Simulation summary

r2SCAN+rVV10 gives As4CdIn2Sn (#121) a specific surface energy of the easiest face in its most favourable termination of 0.68 J m-2.